First-principles data

harmonic transition-state theory on r²SCAN+rVV10//rev-vdW-DF2 predicts that the dissociation of adsorbed HCOOH into adsorbed CHOH and O on Ru(10-15) at an EtCp precoverage of 1.8 nm⁻² (A = 1.69 nm²) (remark: the same calculation in rev-vdW-DF2 missed its lab check on clean surfaces' barriers) has a lg(k<sub>rev</sub>/s⁻¹) at 300 °C, site-normalised, unit coverages of -2.8.